Computed values

formula, space group, case, theory, remark, result
Si5GeSn4, R3m, +0.5% biaxial strain in the (10-10) plane, DFT-r2SCAN, -, density of electronic states g(E) within roughly 0.2 eV on either side of the Fermi level 0.019 states/eV per atom; total energy per atom referenced to zero strain 0.528 meV per atom; average in-plane stress (tensile positive) 0.712 GPa
S, I4/mmm, -, optB88-vdW, -, density of electronic states g(E) within roughly 0.2 eV on either side of the Fermi level 0.347 states/eV per atom; mean carrier speed at the Fermi energy 8.330 10⁵ m/s
Au3InMg4, R-3m, -, DFT-PBEsol, -, density of electronic states g(E) within roughly 0.2 eV on either side of the Fermi level 0.277 states/eV per atom
CoGa2Hf, Cmcm, -1% (100) biaxial strain, DFT-HSE06, -, density of electronic states g(E) within roughly 0.2 eV on either side of the Fermi level 0.342 states/eV per atom
cubic perovskite CuLaO3, -, pressurized to 8 GPa, DFT-PBEsol, -, density of electronic states g(E) within roughly 0.2 eV on either side of the Fermi level 0.215 states/eV per atom
CdMnNi6, P4/mmm, using the MnNi6Zn cell parameters, DFT-PBEsol, -, density of electronic states g(E) within roughly 0.2 eV on either side of the Fermi level 1.235 states/eV per atom; spin polarization around the Fermi energy -3.92 %; max. atomic spin moment m_s 2.787 μ_B; MCA energy (positive for easy-axis anisotropy) 0.028 meV per atom; magnetocrystalline anisotropy energy density (positive for an easy axis) 0.421 MJ/m³; orbital moment m_orb of the most strongly magnetic element 0.018 μ_B
NiPdSn, P-62m, -, AM05, doubtful, density of electronic states g(E) within roughly 0.2 eV on either side of the Fermi level 0.381 states/eV per atom
SrCaN4, C2, -, M11-L, -, density of electronic states g(E) within roughly 0.2 eV on either side of the Fermi level 0.469 states/eV per atom
Ca2Ge3MgPt4, P-4m2, -2% (110) biaxial strain, r2SCAN+SOC, -, density of electronic states g(E) within roughly 0.2 eV on either side of the Fermi level 0.461 states/eV per atom
Hf4Mn, Ibam, -, AM05, doubtful: the smearing may have much effect on the result, density of electronic states g(E) within roughly 0.2 eV on either side of the Fermi level 1.239 states/eV per atom; spin polarization around the Fermi energy -2.58 %; max. atomic spin moment m_s 0.268 μ_B
FeLa2O4, I4/mmm, -, rMS-RPBEl, -, density of electronic states g(E) within roughly 0.2 eV on either side of the Fermi level 0.267 states/eV per atom; spin polarization around the Fermi energy -54.00 %; max. atomic spin moment m_s 3.051 μ_B
AuBiCa, P63mc, -, DFT-HSE06, -, density of electronic states g(E) within roughly 0.2 eV on either side of the Fermi level 0.039 states/eV per atom
Mg4ZnGa, P4/mmm, +1.5% uniaxial strain along [100], DFT-PBEsol, -, density of electronic states g(E) within roughly 0.2 eV on either side of the Fermi level 0.390 states/eV per atom; total energy per atom referenced to zero strain 0.539 meV per atom; uniaxial stress σ (positive in tension) 0.660 GPa
1T-Se2Ta, -, -, r2SCAN+rVV10, -, density of electronic states g(E) within roughly 0.2 eV on either side of the Fermi level 0.521 states/eV per atom; mean carrier speed at the Fermi energy 5.190 10⁵ m/s; G_VRH 29.30 GPa; polycrystalline Young's modulus (Hill) 71.37 GPa; elastic stiffness constant C11 145.2 GPa; elastic stiffness constant C12 28.27 GPa
Y3Ni2Ag3, P-62m, -, DFT-PBEsol, "doubtful: the average over energy may be far from the value at the Fermi level itself, and can even change the other way", density of electronic states g(E) within roughly 0.2 eV on either side of the Fermi level 0.708 states/eV per atom
Ge3SnC4, Pm, -, DFT-PBEsol, -, density of electronic states g(E) within roughly 0.2 eV on either side of the Fermi level 0.274 states/eV per atom